Simulation summary

ωB97M-V//ωB97X-D3(BJ) run on bond cleavage in gaseous MoOF₄⁻ yielding MoF₄⁻ and a neutral O atom (remark: not checked against measurements; unsure, as CCSD(T) disagrees) finished: energy of dissociation at 0 K = 6.64 eV
DFT-r2SCAN run on Ag interstitial in a-NbN, initially placed in the largest voids and relaxed, averaged over sites (remark: a learned potential made the glass) finished: q_Bader(Ag) at the lowest-barrier saddle point = -0.11 e, atomic volume of Ag from Bader analysis, saddle point of the easiest hop = 17.6 Å^3, local magnetic moment of Ag at the transition state of the lowest-barrier jump = 0.0 μ_B, shortest interatomic distance to Ag at the saddle point of the minimum-barrier jump = 2.19 angstrom
HSE06 on r2SCAN geometries run on underdense amorphous InGaZnO₄ of density 5.53 g/cm³, O atom (bonded to 1 In and 2 Ga; to 2 In and 1 Ga without the defect; 3.05 Å from the defect) at interstitial H (charge -1; as a hydroxyl; nearest metals In at 2.5 Å, Ga at 2.5 Å, Ga at 2.6 Å, Zn at 2.6 Å and In at 3.1 Å) (remark: such values missed their lab check; a learned potential made the glass; metals trap two of the electrons, and in HSE06 such forms are almost never as stable as charge +1; includes a lasting rearrangement of the glass) finished: ¹⁷O NMR quadrupolar coupling parameter C_Q = 5.97 MHz
r2SCAN + Boltzmann transport with electron-phonon scattering run on Li2MgPb (space group Fm-3m) (remark: this method missed its lab check on Hall coefficients for a constant mean free path; the functionals disagree on the Hall coefficient's sign) finished: ordinary Hall coefficient R_0 in the weak-field limit at 295 K (negative for electron-like carriers) = 0.956 ×10⁻¹⁰ m³/C, μ_Hall (T = 295 K, e-ph scattering only) = 5.1 cm2/V·s